ωB97M-V without VV10//ωB97X-D3(BJ) run on gaseous MoCp2H, name: bis(cyclopentadienyl)hydridomolybdenum finished: permanent dipole moment = 0.92 D
scalar-relativistic r²SCAN run on pair of neutral S and Zr atoms in vacuum, lowest electronic state found, positive if the Zr end is positive finished: μ(R = 1.1 Å) = 1.15 D, μ(R = 1.2 Å) = 1.07 D, μ(R = 1.3 Å) = -0.66 D, μ(R = 1.4 Å) = 0.17 D, μ(R = 1.5 Å) = 1.06 D, μ(R = 1.6 Å) = 1.82 D
rev-vdW-DF2 run on gaseous Gd(C11H20NO2)3 (C11H20NO2 has SMILES COCCN=C(C)C=C([O-])C(C)(C)C), from the crystal with space group P21/c, 4 formula units per primitive cell finished: permanent dipole moment = 0.62 D, mean r(Gd–O) = 2.410 Å, mean r(Gd–N) = 2.516 Å
scalar-relativistic r²SCAN run on an isolated pair of neutral In and Os atoms, lowest electronic state found, positive if the Os end is positive finished: μ(R = 1.5 Å) = 0.65 D, μ(R = 1.6 Å) = -0.25 D, μ(R = 1.8 Å) = -0.09 D, μ(R = 2 Å) = -0.25 D, μ(R = 2.2 Å) = 0.19 D, μ(R = 2.4 Å) = 0.08 D
scalar-relativistic r²SCAN run on pair of neutral Rb and W atoms in vacuum, lowest electronic state found, positive if the W end is positive finished: μ(R = 0.35 Å) = -2.25 D, μ(R = 0.4 Å) = -0.51 D, μ(R = 0.45 Å) = 1.17 D, μ(R = 0.5 Å) = -2.48 D, μ(R = 0.6 Å) = -2.68 D, μ(R = 0.7 Å) = -2.22 D
PBE0-D3(BJ) run on gaseous NbF4(OEt) finished: permanent dipole moment = 4.67 D, highest occupied molecular orbital (HOMO) energy = -9.89 eV, theoretical HOMO-LUMO energy gap = 7.47 eV, ZPE = 208.4 kJ/mol, standard molar entropy S°_m(298 K) = 441 J/(mol K), harmonic ν̃ of the most intense IR band = 1164 cm-1
ωB97M-V without VV10//ωB97X-D3(BJ) run on gaseous Co(tmeda), name: (tetramethylethylenediamine)cobalt (remark: a ground state's spin is unsure) finished: permanent dipole moment = 6.33 D
scalar-relativistic r²SCAN run on pair of neutral Se and In atoms in vacuum, lowest electronic state found, positive if the In end is positive finished: μ(R = 1.4 Å) = 0.42 D, μ(R = 1.5 Å) = 0.76 D, μ(R = 1.6 Å) = 1.11 D, μ(R = 1.8 Å) = 1.83 D, μ(R = 2 Å) = 2.55 D, μ(R = 2.2 Å) = 3.22 D
scalar-relativistic r²SCAN run on pair of neutral Ge and Sb atoms in vacuum, lowest electronic state found, positive if the Sb end is positive finished: μ(R = 1.3 Å) = 0.41 D, μ(R = 1.4 Å) = 0.34 D, μ(R = 1.5 Å) = 0.27 D, μ(R = 1.6 Å) = 0.21 D, μ(R = 1.8 Å) = 0.07 D, μ(R = 2 Å) = -0.07 D
scalar-relativistic r²SCAN run on an isolated pair of neutral Be and Si atoms, lowest electronic state found, positive if the Si end is positive finished: μ(R = 2 Å) = -2.03 D
PBE0-D3(BJ) run on gaseous TiHI3 finished: permanent dipole moment = 0.48 D, highest occupied molecular orbital (HOMO) energy = -7.87 eV, theoretical HOMO-LUMO energy gap = 4.47 eV, ZPE = 22.6 kJ/mol, standard molar entropy S°_m(298 K) = 386 J/(mol K), harmonic ν̃ of the most intense IR band = 321 cm-1
scalar-relativistic r²SCAN run on an isolated pair of neutral P and Rb atoms, lowest electronic state found, positive if the Rb end is positive finished: μ(R = 1.8 Å) = 6.13 D, μ(R = 2 Å) = 6.70 D, μ(R = 2.2 Å) = 6.67 D, μ(R = 2.4 Å) = 7.72 D, μ(R = 2.6 Å) = 8.66 D
PBE0-D3(BJ) run on gaseous SiHEt3 finished: permanent dipole moment = 0.61 D, highest occupied molecular orbital (HOMO) energy = -7.83 eV, theoretical HOMO-LUMO energy gap = 7.64 eV, ZPE = 539.5 kJ/mol, standard molar entropy S°_m(298 K) = 425 J/(mol K), harmonic ν̃ of the most intense IR band = 3109 cm-1
scalar-relativistic r²SCAN run on pair of neutral Ga and Bi atoms in vacuum, lowest electronic state found, positive if the Bi end is positive finished: μ(R = 0.35 Å) = -1.40 D, μ(R = 0.4 Å) = -4.19 D, μ(R = 0.45 Å) = -1.92 D, μ(R = 0.5 Å) = -1.32 D, μ(R = 0.6 Å) = 1.63 D, μ(R = 0.7 Å) = 1.41 D
PBE0-D3(BJ) run on gaseous [VBr4]2 (remark: a ground state's spin is unsure) finished: permanent dipole moment = 0.01 D, highest occupied molecular orbital (HOMO) energy = -7.65 eV, theoretical HOMO-LUMO energy gap = 2.95 eV, ZPE = 22.1 kJ/mol, standard molar entropy S°_m(298 K) = 631 J/(mol K), harmonic ν̃ of the most intense IR band = 382 cm-1
PBE0-D3(BJ) run on gaseous Ca(OAc)2 finished: permanent dipole moment = 0.09 D, highest occupied molecular orbital (HOMO) energy = -8.15 eV, theoretical HOMO-LUMO energy gap = 7.44 eV, ZPE = 267.6 kJ/mol, standard molar entropy S°_m(298 K) = 445 J/(mol K), harmonic ν̃ of the most intense IR band = 1583 cm-1
ωB97M-V without VV10//ωB97X-D3(BJ) run on gaseous Zn(NHMe)2, name: bis(methylamido)zinc finished: permanent dipole moment = 0.29 D
PBE0-D3(BJ) run on gaseous [Bi(OiPr)3]2 finished: permanent dipole moment = 0.31 D, highest occupied molecular orbital (HOMO) energy = -6.90 eV, theoretical HOMO-LUMO energy gap = 6.08 eV, ZPE = 1543.3 kJ/mol, standard molar entropy S°_m(298 K) = 950 J/(mol K), harmonic ν̃ of the most intense IR band = 1151 cm-1
scalar-relativistic r²SCAN run on pair of neutral Ne and Re atoms in vacuum, lowest electronic state found, positive if the Re end is positive finished: μ(R = 2 Å) = -2.37 D, μ(R = 2.2 Å) = -1.78 D, μ(R = 2.4 Å) = -1.34 D, μ(R = 2.6 Å) = -0.99 D, μ(R = 2.8 Å) = -0.72 D, μ(R = 3 Å) = -0.51 D
PBE0-D3(BJ) run on gaseous [Al(OiPr)3]2 finished: permanent dipole moment = 0.02 D, highest occupied molecular orbital (HOMO) energy = -7.31 eV, theoretical HOMO-LUMO energy gap = 7.07 eV, ZPE = 1563.4 kJ/mol, standard molar entropy S°_m(298 K) = 889 J/(mol K), harmonic ν̃ of the most intense IR band = 1212 cm-1
ωB97X-D3(BJ) run on gaseous SiH2ClOCHO finished: total dipole moment = 0.79 D
ωB97M-V without VV10//ωB97X-D3(BJ) run on gaseous MnBr2, name: manganese dibromide finished: permanent dipole moment = 0.00 D
scalar-relativistic r²SCAN run on pair of neutral Mn and Zn atoms in vacuum, lowest electronic state found, positive if the Zn end is positive finished: μ(R = 2 Å) = -0.76 D, μ(R = 2.2 Å) = -0.83 D, μ(R = 2.4 Å) = 0.84 D, μ(R = 2.6 Å) = 0.53 D, μ(R = 2.8 Å) = 0.24 D
ωB97M-V without VV10//ωB97X-D3(BJ) run on gaseous Ru(NH2)3, name: triamidoruthenium finished: permanent dipole moment = 0.02 D
ωB97M-V without VV10//ωB97X-D3(BJ) run on gaseous Nb(NtBu)H, name: (tert-butylimido)hydridoniobium finished: permanent dipole moment = 2.75 D
ωB97X-D3(BJ) run on gaseous Hf(OSiH2OSiH2OSiH2OSiH2(cyclo[CHCHCHCHCH]))Cl3 finished: total dipole moment = 4.73 D
scalar-relativistic r²SCAN run on pair of neutral Pd and Pb atoms in vacuum, lowest electronic state found, positive if the Pb end is positive finished: μ(R = 0.9 Å) = 1.95 D, μ(R = 1 Å) = -0.14 D, μ(R = 1.1 Å) = 0.35 D, μ(R = 1.2 Å) = 1.70 D, μ(R = 1.3 Å) = 0.50 D, μ(R = 1.4 Å) = 0.00 D
PBE0-D3(BJ) run on gaseous [Sn(NH2)2]2 finished: permanent dipole moment = 0.66 D, highest occupied molecular orbital (HOMO) energy = -5.71 eV, theoretical HOMO-LUMO energy gap = 4.73 eV, ZPE = 272.7 kJ/mol, standard molar entropy S°_m(298 K) = 429 J/(mol K), harmonic ν̃ of the most intense IR band = 396 cm-1
ωB97M-V without VV10//ωB97X-D3(BJ) run on gaseous NiBr2, name: nickel dibromide finished: permanent dipole moment = 0.00 D
PBE0-D3(BJ) run on gaseous AlH2(dmap), dmap: 1-dimethylamino-2-propoxide finished: total dipole moment = 5.27 D, highest occupied molecular orbital energy = -6.81 eV, theoretical HOMO–LUMO energy gap = 6.39 eV, zero-point energy = 493.0 kJ/mol, S° at 298 K = 402 J/(mol K)
ωB97M-V without VV10//ωB97X-D3(BJ) run on gaseous MoCp(CO), name: carbonyl(cyclopentadienyl)molybdenum (remark: a ground state's spin is unsure) finished: permanent dipole moment = 3.70 D
ωB97M-V without VV10//ωB97X-D3(BJ) run on gaseous GeCp2, name: bis(cyclopentadienyl)germanium finished: permanent dipole moment = 0.07 D